MACE-MPA-0 (machine-learned potential) predicts that PbZnSeTe (R3m) has a min. optical phonon freq. at Γ (imag. as negative) of 23.46 cm⁻¹.